{"compound": "KLiBeF4", "space_group": "P6_3", "method": "r²SCAN0", "enthalpy of formation [eV/atom]": -3.41}
{"compound": "BaGd2ZnS5", "space_group": "I4/mcm", "method": "DFT-PBE", "V/N [Å³/atom]": 22.8}
{"compound": "Ag2MgCl4", "space_group": "Cmmm", "method": "DFT (r2SCAN)", "crystallographic density Dx [g/cc]": 3.85, "energy relative to the most stable decomposition products [meV per atom]": 10, "E_coh [eV/atom]": 3.09}
{"compound": "potassium hexaiodotechnetate(IV)", "space_group": "P2_1/c", "method": "DFT (r2SCAN)", "enthalpy of formation [eV/atom]": -0.92}
{"compound": "europium arsenate", "space_group": "I4_1/amd", "method": "r²SCAN+rVV10", "enthalpy of formation [eV/atom]": -2.35}
{"compound": "Ra2SbCl", "space_group": "Fm-3m", "method": "HSEsol", "magnetization M [Bohr magnetons per atom]": 0.00}
{"compound": "PaUTi", "space_group": "P-6m2", "method": "DFT (r2SCAN)", "crystallographic density Dx [g/cc]": 14.14, "energy relative to the most stable decomposition products [meV per atom]": 18, "E_coh [eV/atom]": 5.54, "D(EF) [per eV per atom]": 1.11}
{"compound": "tetragonal magnesium hydride", "method": "r²SCAN, fully quasi-harmonic", "direction-averaged CLTE at 300 K (full QHA with r2SCAN) [ppm/K]": 8.2}